Simulation summary

Within DFT (r2SCAN), calcium platinum arsenide (CaPtAs₂) (P2/m) is found to have a Ca 3d contribution to N(E_F) in states per eV per Ca atom of 0.075, a Pt 5d contribution to N(E_F) in states per eV per Pt atom of 0.047, an As 4s contribution to N(E_F) in states per eV per As atom of 0.014 and an As 4p contribution to N(E_F) in states per eV per As atom of 0.092.
CuIn₃Sn intermetallic (C2/m) was studied in DFT (r2SCAN), where its DOS at the Fermi level (SOC included) equals 0.36 per eV per atom.
Within DFT (r2SCAN), NdP5O14 (Pmna) is found to have an n-type DOS effective mass of 0.57 mₑ, a conduction band effective density of states N_c at 300 K of 1.1e+19 cm⁻³, a ΔE to next CB of 0.33 eV, a hole effective mass m_h* of 26 mₑ, an effective hole mass for density of states calculations of 11 mₑ and an effective valence band density of states (300 K) of 9.2e+20 cm⁻³.
lanthanum iron phosphide (LaFeP) (P4/nmm) was studied in r2SCAN+rVV10, where its bulk modulus K equals 44 GPa.
molybdenum oxide (Mo₄O₁₁) (Pc) was studied in hybrid DFT (HSE06), where its size of the largest magnetic moment inside any molybdenum atomic sphere equals 1.07 μB and its size of the largest magnetic moment inside any oxygen atomic sphere equals 0.11 μB.
Within DFT (r2SCAN), UPb intermetallic (I4₁/amd) is found to have a reflectivity for light of wavelength 450 nm of 55 %, a reflectivity for light of wavelength 550 nm of 56 %, a reflectivity for light of wavelength 633 nm of 55 % and a reflectivity for light of wavelength 650 nm of 55 %.
AgNi(SO₄)F (P1̄) was studied in r2SCAN+U shifted to the HSE06 gap, where its RI at 589 nm (close to the ab-plane normal) equals 1.74, its refractive index for 589 nm light polarised at an angle of 27° to the a-axis equals 1.74 and its 589 nm refractive index along an indicatrix axis inclined at 14° to b equals 1.76.
Within DFT (r2SCAN), Y₂Ni₃Ga₆ intermetallic (P6̄2m) is found to have a width of the hyperbolic frequency range of 0.00 eV and a mean interband ε″ (800–2500 nm) of 58.
Within DFT (r2SCAN), Sc3GeN (P4/mbm) is found to have a modulus of rigidity (G) of 73.2 GPa, a Young's modulus (Y) of 183 GPa, a ν of 0.25, a theoretical density of 4.45 g/cm³, a bulk modulus of 121 GPa and a universal anisotropy factor A_U of 0.02.
Within r2SCAN+rVV10, Ba2GeAsN (P21/m) is found to have a hole eff. mass (b direction) of 0.54 mₑ, an out-of-plane hole effective mass (⊥ ab) of 1.3 mₑ and a m_h* (∥ a) of 2.5 mₑ.
scandium hafnium boride (Sc₂HfB₆) (P6/mmm) was studied in DFT (r2SCAN), where its Im ε_inter at ħω = 3 eV equals 13 and its Im ε_inter at ħω = 5 eV equals 7.2.
Sc₄Ru₂RhSn intermetallic (R3̄m) was studied in DFT (r2SCAN), where its number of 3d electrons per scandium atom in filled states equals 1.8, its DOS-weighted average of E − E_F over occupied Sc 3d states equals -2.21 eV, its number of 4d electrons per ruthenium atom in filled states equals 7.5, its DOS-weighted average of E − E_F over occupied Ru 4d states equals -2.08 eV, its number of 4d electrons per rhodium atom in filled states equals 8.4 and its DOS-weighted average of E − E_F over occupied Rh 4d states equals -2.88 eV.
Within DFT (r2SCAN), CaMg₉Au₃ intermetallic (C2/m) is found to have an Im ε_inter at ħω = 0.5 eV of 140, an Im ε_inter at ħω = 0.75 eV of 74, an Im ε_inter at ħω = 1 eV of 37, an Im ε_inter at ħω = 1.25 eV of 26, an Im ε_inter at ħω = 1.5 eV of 18 and an Im ε_inter at ħω = 2 eV of 12.
Within hybrid DFT (HSE06), K4Y3InS8 (R-3m) is found to have a computed band gap including spin-orbit coupling of 2.27 eV.
Within DFT (r2SCAN), Ca₂ZnAl intermetallic (P4/mmm) is found to have a width of the hyperbolic frequency range of 0.00 eV and a mean interband ε″ (800–2500 nm) of 23.
Within DFT (r2SCAN), nickel palladium antimonide (NiPd₂Sb₄) (C2/m) is found to have a width of the hyperbolic frequency range of 0.00 eV and a mean interband ε″ (800–2500 nm) of 47.
YAgIn intermetallic (Pnma) was studied in DFT (r2SCAN), where its worst-axis ρ_0λ equals 28.5 ×10⁻¹⁶ Ω m².
Within DFT (r2SCAN), MgZrPtCu (F-43m) is found to have a DOS at the Fermi level (SOC included) of 0.61 per eV per atom and a cohesive energy with SOC of 4.72 eV/atom.
neodymium platinum silicide (NdPt₂Si₂) (P4/nmm) was studied in DFT (r2SCAN), where its DOS at the Fermi level (SOC included) equals 0.46 per eV per atom.
Within DFT (r2SCAN), RhIr₃ intermetallic (Pm3̄m) is found to have a DOS at the Fermi level (SOC included) of 0.94 per eV per atom and a cohesive energy with SOC of 6.13 eV/atom.
MgGaBr3 (Pnma) was studied in r2SCAN+rVV10, where its E_f equals -1.22 eV/atom.
Co3Pd4 (C2/m) was studied in DFT (r2SCAN), where its elastic modulus c46 equals 7.5 GPa.
Within r2SCAN+rVV10 shifted to the HSE06 gap, K2Ag2BaCl6 (C2/m) is found to have a photon energy hν at the 1 per micron onset of direct absorption of 4.79 eV, a computed absorption onset energy minus bandgap of 0.35 eV, a photon energy hν at the 10 per micron onset of direct absorption of 5.61 eV, a direct absorption coefficient at 589 nm of 0.00 per μm and an ideal PCE at 0.5 μm absorber thickness (direct transitions only) of 0.0 %.
Within DFT (r2SCAN), lithium cobalt phosphide (Li₂Co₁₂P₇) (P6̄) is found to have a D(E_F) of 0.35 per eV per atom.